Simulation summary

1. wolframite-type magnesium molybdate: DFT (r2SCAN) shortest O nearest-neighbour distance 1.777 angstrom, longest center-to-vertex distance in the O coordination polyhedron 2.180 angstrom
2. B-vanadium(V) oxide in C2/c, No. 15: DFT (r2SCAN) shortest O nearest-neighbour distance 1.627 angstrom, longest center-to-vertex distance in the O coordination polyhedron 1.784 angstrom
3. monoclinic TeO2 (tellurium dioxide) in C2, No. 5, at 3 gigapascals: DFT (PBEsol) (remark: doubtful) shortest O nearest-neighbour distance 1.926 angstrom
4. α-tungsten(VI) oxide in P4/nmm, No. 129: hybrid DFT (HSE06) (remark: doubtful: two programs disagree under PBEsol) shortest O nearest-neighbour distance 1.725 angstrom
5. Mg2Sc2MoWO8 in C2/m: hybrid DFT (HSE06) (remark: not the ground state) shortest O nearest-neighbour distance 1.961 angstrom, longest center-to-vertex distance in the O coordination polyhedron 2.140 angstrom
6. CaAl2O4 in P21/m: hybrid DFT (HSE06) shortest O nearest-neighbour distance 1.872 angstrom, longest center-to-vertex distance in the O coordination polyhedron 1.986 angstrom
7. orthorhombic CsO (cesium peroxide) in Cmce, No. 64, +2.25% axial strain in the [010] direction: DFT (r2SCAN) (remark: doubtful: two programs disagree under PBEsol) shortest O nearest-neighbour distance 1.495 angstrom, longest center-to-vertex distance in the O coordination polyhedron 1.495 angstrom
8. monoclinic Ba2 Cu3 O6 Sr1 in C2/m, No. 12: DFT (r2SCAN) shortest O nearest-neighbour distance 1.969 angstrom, longest center-to-vertex distance in the O coordination polyhedron 1.978 angstrom
9. orthorhombic ZnTiO3 (zinc metatitanate) in Cmc2_1, No. 36, +3% axial strain in the [010] direction: DFT (r2SCAN) (remark: doubtful: two programs disagree under PBEsol) shortest O nearest-neighbour distance 1.863 angstrom, longest center-to-vertex distance in the O coordination polyhedron 2.144 angstrom
10. Sr2ScNbO6 in C2/m: DFT (r2SCAN) shortest O nearest-neighbour distance 1.988 angstrom, longest center-to-vertex distance in the O coordination polyhedron 2.096 angstrom
11. monoclinic Ba2BiSbO6: DFT (r2SCAN) shortest O nearest-neighbour distance 2.001 angstrom, longest center-to-vertex distance in the O coordination polyhedron 2.001 angstrom
12. CuNb2S5O in P1, +1.5% uniaxial strain along [010]: DFT (r2SCAN) (remark: doubtful: two programs disagree under PBEsol) shortest O nearest-neighbour distance 1.848 angstrom
13. monoclinic Co1 Cr1 Cu2 O4 in C2/m, No. 12: DFT (PBEsol) shortest O nearest-neighbour distance 1.828 angstrom, longest center-to-vertex distance in the O coordination polyhedron 1.966 angstrom
14. rhombohedral perovskite LAO, applied [1-100]–[11-20] shear of +0.75%: DFT (r2SCAN) (remark: doubtful: the cell may not be fully relaxed) shortest O nearest-neighbour distance 1.900 angstrom, longest center-to-vertex distance in the O coordination polyhedron 1.905 angstrom
15. Hf3TiO8 in C2/m: DFT (r2SCAN) shortest O nearest-neighbour distance 1.979 angstrom, longest center-to-vertex distance in the O coordination polyhedron 2.100 angstrom
16. beta-Co2As2O7 in C2/m, at 10 GPa: hybrid DFT (HSE06) (remark: doubtful: two programs disagree under PBEsol) shortest O nearest-neighbour distance 1.660 angstrom, longest center-to-vertex distance in the O coordination polyhedron 1.688 angstrom
17. TiSiO4 in I-4, +1.5% biaxial strain in the (001) plane: DFT (PBEsol) (remark: doubtful) shortest O nearest-neighbour distance 1.626 angstrom
18. monoclinic Al8 Ca1 Cd1 O14 in C2, No. 5: DFT (r2SCAN) shortest O nearest-neighbour distance 1.727 angstrom, longest center-to-vertex distance in the O coordination polyhedron 1.801 angstrom
19. monoclinic PdSeO4 (palladium selenate) in C2/c, No. 15: DFT (PBEsol) shortest O nearest-neighbour distance 1.680 angstrom, longest center-to-vertex distance in the O coordination polyhedron 1.684 angstrom
20. monoclinic aluminum niobate in C2/m, No. 12, under uniaxial strain of +3% in the [010] direction, other dimensions fixed: DFT (r2SCAN) (remark: doubtful: two programs disagree under PBEsol) shortest O nearest-neighbour distance 1.796 angstrom
21. rhombohedral bismuth ferrite in R3c, No. 161, -3% equibiaxial strain in (0001): hybrid DFT (HSE06) (remark: doubtful: two programs disagree under PBEsol) shortest O nearest-neighbour distance 1.924 angstrom
22. Bi2WO6 in Aea2: DFT (r2SCAN) (remark: doubtful: two programs disagree under PBEsol) shortest O nearest-neighbour distance 1.793 angstrom
23. BaHfAs2O8 in C2/m, at 16 GPa: DFT (r2SCAN) (remark: doubtful: two programs disagree under PBEsol) shortest O nearest-neighbour distance 1.645 angstrom
24. monoclinic O6 Sr1 W2 in C2/m, No. 12: hybrid DFT (HSE06) shortest O nearest-neighbour distance 1.869 angstrom, longest center-to-vertex distance in the O coordination polyhedron 2.112 angstrom
25. pseudowollastonite-type strontium metasilicate: hybrid DFT (HSE06) shortest O nearest-neighbour distance 1.589 angstrom, longest center-to-vertex distance in the O coordination polyhedron 1.671 angstrom
26. Sr2GeO4 in P21/m: DFT (r2SCAN) shortest O nearest-neighbour distance 1.755 angstrom, longest center-to-vertex distance in the O coordination polyhedron 1.764 angstrom
27. tetragonal AlAsO4 (aluminum arsenate) in I-4, No. 82, +1% equibiaxial strain in (001): hybrid DFT (HSE06) (remark: doubtful: two programs disagree under PBEsol) shortest O nearest-neighbour distance 1.675 angstrom
28. fergusonite lutetium tantalate in C2/c, No. 15: DFT (r2SCAN) shortest O nearest-neighbour distance 1.862 angstrom, longest center-to-vertex distance in the O coordination polyhedron 1.941 angstrom
29. orthorhombic Ta2O5 (tantala) in Pmmn, No. 59, +1.6% equibiaxial strain in (100): DFT (r2SCAN) (remark: doubtful: two programs disagree under PBEsol) shortest O nearest-neighbour distance 1.838 angstrom
30. fergusonite lanthanum niobate: DFT (r2SCAN) shortest O nearest-neighbour distance 1.852 angstrom, longest center-to-vertex distance in the O coordination polyhedron 1.905 angstrom
31. Ba2IrNiO6 in Fm-3m, +3% biaxial strain in the (001) plane, other dimensions held: hybrid DFT (HSE06) (remark: doubtful: two programs disagree under PBEsol) shortest O nearest-neighbour distance 1.931 angstrom, longest center-to-vertex distance in the O coordination polyhedron 2.192 angstrom